gas-phase reaction MoO(OH)2⁻ → Mo(OH)2⁻ + O; ωB97M-V//ωB97X-D3(BJ) (remark: not checked against measurements); dissociation energy D_0: 7.07 eV
gas-phase dissociation MoCp2(OMe)2⁻ (rearranged) → MoCp2(OMe) + OCH3⁻; ωB97M-V//ωB97X-D3(BJ) (remark: not checked against measurements; a ground state's spin is unsure); dissociation energy D_0: 1.62 eV
gas-phase dissociation GaMe2(NMe3)⁺ → GaMe2 + NMe3⁺; ωB97M-V//ωB97X-D3(BJ) (remark: not checked against measurements); dissociation energy D_0: 3.77 eV
gas-phase O-loss channel [MoOClBr]⁺ → [MoClBr]⁺ + O; ωB97M-V//ωB97X-D3(BJ) (remark: not checked against measurements); dissociation energy D_0: 5.89 eV
gas-phase Cl-loss channel [SnCl2(NH2)2]⁺ → [SnCl(NH2)2]⁺ + Cl; ωB97M-V//ωB97X-D3(BJ) (remark: not checked against measurements); dissociation energy D_0: 1.77 eV
[Nb(OH)]⁺ → [OH]⁺ + Nb (gas phase); ωB97M-V//ωB97X-D3(BJ) (remark: not checked against measurements); dissociation energy D_0: 11.21 eV
gas-phase dissociation Si(nPr)F3⁻ → SiF3⁻ + nPr; ωB97M-V//ωB97X-D3(BJ) (remark: not checked against measurements; the ion is at best metastable; a dipole-bound anion wouldn't show in this basis); dissociation energy D_0: 0.81 eV
gas-phase dissociation SiMe2(iPr)⁻ → SiMe2⁻ + iPr; ωB97M-V//ωB97X-D3(BJ) (remark: not checked against measurements); dissociation energy D_0: 2.96 eV
gas-phase dissociation HfCl3(OtBu)⁻ → HfCl3⁻ + OtBu; ωB97M-V//ωB97X-D3(BJ) (remark: not checked against measurements); dissociation energy D_0: 4.80 eV
fragmentation of gas-phase SeBr(NH2)⁺ to NH2⁺ and neutral SeBr; ωB97M-V//ωB97X-D3(BJ) (remark: not checked against measurements); dissociation energy D_0: 5.03 eV
gas-phase fragmentation of WCl4(OH)⁺ to Cl⁺ and neutral WCl3(OH); ωB97M-V//ωB97X-D3(BJ) (remark: not checked against measurements); dissociation energy D_0: 7.52 eV
gas-phase reaction PO2H⁻ → P(O)H⁻ + O; ωB97M-V//ωB97X-D3(BJ) (remark: not checked against measurements); dissociation energy D_0: 5.91 eV
gas-phase dissociation InH(NMe3)⁺ → InH + NMe3⁺; ωB97M-V//ωB97X-D3(BJ) (remark: not checked against measurements); dissociation energy D_0: 1.55 eV
gas-phase dissociation GaMe(OSiMe3)⁻ → GaMe + OSiMe3⁻; ωB97M-V//ωB97X-D3(BJ) (remark: not checked against measurements); dissociation energy D_0: 1.74 eV
the gas-phase dissociation Ge(OAc)2⁻ (rearranged) → Ge(OAc) + OAc⁻; ωB97M-V//ωB97X-D3(BJ) (remark: not checked against measurements); dissociation energy D_0: 1.65 eV
gas-phase reaction RhCl2Br⁻ → RhCl2⁻ + Br; ωB97M-V//ωB97X-D3(BJ) (remark: not checked against measurements; a ground state's spin is unsure); dissociation energy D_0: 2.26 eV
gas-phase dissociation Hf(OMe)2⁻ → Hf(OMe) + OCH3⁻; ωB97M-V//ωB97X-D3(BJ) (remark: not checked against measurements); dissociation energy D_0: 3.76 eV
the gas-phase dissociation Zn(OiPr)2⁺ → Zn(OiPr) + OiPr⁺ (rearranged); ωB97M-V//ωB97X-D3(BJ) (remark: not checked against measurements); dissociation energy D_0: 0.18 eV
gas-phase fragmentation of InF(NH2)⁺ to F⁺ and neutral In(NH2); ωB97M-V//ωB97X-D3(BJ) (remark: not checked against measurements); dissociation energy D_0: 12.82 eV
gas-phase fragmentation of BF2Cl⁺ to Cl⁺ and neutral BF2; ωB97M-V//ωB97X-D3(BJ) (remark: not checked against measurements); dissociation energy D_0: 5.85 eV
the gas-phase dissociation BMe2(OtBu)⁺ → BMe(OtBu)⁺ + CH3; ωB97M-V//ωB97X-D3(BJ) (remark: not checked against measurements); dissociation energy D_0: 0.29 eV
gas-phase reaction GeF3Br⁻ → GeF3⁻ + Br; ωB97M-V//ωB97X-D3(BJ) (remark: not checked against measurements); dissociation energy D_0: 1.38 eV
gas-phase dissociation CF3CHFCF3⁻ (much stretched) → CF3CHFCF2⁻ (rearranged) + F, parent molecule: 1,1,1,2,3,3,3-heptafluoropropane; ωB97M-V//ωB97X-D3(BJ) (remark: not checked against measurements); dissociation energy D_0: 2.58 eV
gas-phase dissociation Mo(NtBu)(NH2)⁻ → Mo(NH2) + NtBu⁻; ωB97M-V//ωB97X-D3(BJ) (remark: not checked against measurements; a structure keeps a stray imaginary mode); dissociation energy D_0: 5.17 eV